| compound | space group | system | theory | remark | result |
|---|---|---|---|---|---|
| monoclinic ZrO$_{2}$ | #14 | chromium-on-zirconium substitution, total magnetic moment 1 μB for q = +1 and 2 μB for q = 0 | HSE06 | such barriers missed their lab check, and real ones can be far lower | nonradiative electron capture barrier in the Marcus approximation, charge state +1 before capture 2.12 eV |
| baddeleyite-type HfO$_{2}$ | - | hydrogen in an interstitial position complexed with hydrogen in an interstitial position, total magnetic moment 0 μB for q = 0 and 1 μB for q = -1 | r²SCAN | one charge is never the lowest (negative U); one vibration describes it poorly; one charge would lose its carrier to a band; from an extrapolated curve; such barriers missed their lab check, and real ones can be far lower | nonradiative electron capture barrier in the Marcus approximation, charge state 0 before capture 0.37 eV |
| beta-Si$_{3}$N$_{4}$ | #176 | oxygen in an interstitial position complexed with hydrogen in an interstitial position, spin-polarized, total moment 1 μB at charge state 0 and 0 μB at charge state -1, not the lowest-energy structure but a metastable one at charge state 0 | r²SCAN | one charge is never the lowest (negative U); from an extrapolated curve; such barriers missed their lab check, and real ones can be far lower | nonradiative electron capture barrier in the Marcus approximation, charge state 0 before capture 2.23 eV; hole capture barrier E$_{b}$ (classical, CCD, initial charge state q = -1) 0.06 eV; hole capture barrier from Marcus theory (initial charge state -1) 0.07 eV |
| α-quartz SiO2 | P3221 | Mg on Si's site next to Sn on Si's site, net spin 1 μB at charge +1 and 0 μB at charge 0 | HSE06 | it has rearranged away from the named sites; the same atoms are lower as another defect; the carrier changes its orbital on the way; such barriers missed their lab check, and real ones can be far lower | hole capture barrier from Marcus theory (initial charge state 0) 0.00 eV |